Simulation summary

With a search for surface states (r2SCAN), we obtain for Y3ScO6 (yttrium scandium oxide) (space group R-3) (remark: may differ on a face or cut of like energy) a calculated reach of empty surface states into the gap of 1.27 eV, a calculated reach of filled surface states into the gap of 0.80 eV and a calculated part of the gap that surface states fill of 2.07 eV.
With a search for surface states (r2SCAN), we obtain for hexagonal antiperovskite Ba3SbN a calculated reach of empty surface states into the gap of 0.06 eV, a calculated reach of filled surface states into the gap of 0.00 eV and a calculated part of the gap that surface states fill of 0.06 eV.
Calculations on Ag3AsSe4 (space group Pmn2_1) with a search for surface states (r2SCAN+rVV10) yield a calculated reach of empty surface states into the gap of 0.00 eV, a calculated reach of filled surface states into the gap of 0.06 eV and a calculated part of the gap that surface states fill of 0.06 eV.
Calculations on defect chalcopyrite CdIn2Se4 (space group I-4) with a search for surface states (r2SCAN+rVV10) (remark: may differ on a face or cut of like energy) yield a calculated reach of empty surface states into the gap of 0.00 eV, a calculated reach of filled surface states into the gap of 0.59 eV and a calculated part of the gap that surface states fill of 0.59 eV.
With a search for surface states (r2SCAN), we obtain for Sr3Zr2O7 (strontium zirconium oxide) (space group I4/mmm) a calculated reach of empty surface states into the gap of 0.08 eV, a calculated reach of filled surface states into the gap of 0.00 eV and a calculated part of the gap that surface states fill of 0.08 eV.
With a search for surface states (r2SCAN), we obtain for scheelite-type MoCaO4 (space group I4_1/a) a calculated reach of empty surface states into the gap of 0.11 eV, a calculated reach of filled surface states into the gap of 0.06 eV and a calculated part of the gap that surface states fill of 0.17 eV.
With a search for surface states (r2SCAN+rVV10), we obtain for Cd4Te3Se (space group Pmm2) (remark: may differ on a face or cut of like energy) a calculated reach of empty surface states into the gap of 0.00 eV, a calculated reach of filled surface states into the gap of 0.00 eV and a calculated part of the gap that surface states fill of 0.00 eV.
Calculations on orthorhombic GaLaO3 with a search for surface states (r2SCAN) (remark: may differ on a face or cut of like energy) yield a calculated reach of empty surface states into the gap of 0.76 eV, a calculated reach of filled surface states into the gap of 0.32 eV and a calculated part of the gap that surface states fill of 1.07 eV.
Calculations on Be2SnGeP4 (space group I-4) with a search for surface states (r2SCAN) yield a calculated reach of empty surface states into the gap of 0.56 eV, a calculated reach of filled surface states into the gap of 0.00 eV and a calculated part of the gap that surface states fill of 0.56 eV.
Calculations on BaGe2P2 (space group P4_2mc) with a search for surface states (r2SCAN+rVV10) (remark: may differ on a face or cut of like energy) yield a calculated reach of empty surface states into the gap of 0.25 eV, a calculated reach of filled surface states into the gap of 0.00 eV and a calculated part of the gap that surface states fill of 0.25 eV.
Calculations on InGaBr3 (indium gallium bromide) (space group P2_1/c) with a search for surface states (r2SCAN+rVV10) (remark: may differ on a face or cut of like energy) yield a calculated reach of empty surface states into the gap of 0.05 eV, a calculated reach of filled surface states into the gap of 0.00 eV and a calculated part of the gap that surface states fill of 0.05 eV.
Calculations on Ti3GeO8 (space group C222) with a search for surface states (r2SCAN) (remark: may differ on a face or cut of like energy) yield a calculated reach of empty surface states into the gap of 0.00 eV, a calculated reach of filled surface states into the gap of 0.24 eV and a calculated part of the gap that surface states fill of 0.24 eV.
With a search for surface states (r2SCAN+rVV10), we obtain for Tl4PbTe3 (thallium lead telluride) (space group I4/mcm) (remark: may differ on a face or cut of like energy; a narrow gap among heavy atoms, without spin-orbit coupling) a calculated reach of empty surface states into the gap of 0.00 eV, a calculated reach of filled surface states into the gap of 0.00 eV and a calculated part of the gap that surface states fill of 0.00 eV.
With a search for surface states (r2SCAN+rVV10), we obtain for CdZnTe2 (space group I-42d) (remark: may differ on a face or cut of like energy) a calculated reach of empty surface states into the gap of 0.00 eV, a calculated reach of filled surface states into the gap of 0.00 eV and a calculated part of the gap that surface states fill of 0.00 eV.
With a search for surface states (r2SCAN), we obtain for BaHo2O4 (barium holmium oxide) (space group Pnma) (remark: may differ on a face or cut of like energy; 4f levels left out) a calculated reach of empty surface states into the gap of 0.37 eV, a calculated reach of filled surface states into the gap of 0.21 eV and a calculated part of the gap that surface states fill of 0.57 eV.
With a search for surface states (r2SCAN+rVV10), we obtain for MgBeSn2P4 (magnesium beryllium tin phosphide) (space group I-4) (remark: may differ on a face or cut of like energy) a calculated reach of empty surface states into the gap of 0.50 eV, a calculated reach of filled surface states into the gap of 0.06 eV and a calculated part of the gap that surface states fill of 0.55 eV.